Calculated properties

HSE06 ΔSCF on r²SCAN+rVV10 geometries predicts that a C atom (in C8H14HfNO; bonded to 3 H and N; one of 2 alike) of the adsorbed product of the step O-Hf(C5H5)(NMe2)2* + MeOH → O-Hf(C5H5)(NMe2)(OMe)* + HNMe2 (earlier: HfCp(NMe2)3 binds at O-H and loses NMe2 as HNMe2) on hydroxylated α-cristobalite SiO₂(101) (single silanols, 4.9 OH/nm²) (adsorbed at a surface density of 0.61 × 10¹⁴ per cm²) (remark: its lab check passed, but had no case like this; the product may have lower forms) has a binding energy Eb of the carbon 1s level with respect to the vacuum level of the surface without adsorbates (calibrated to one measured line) of 290.91 eV.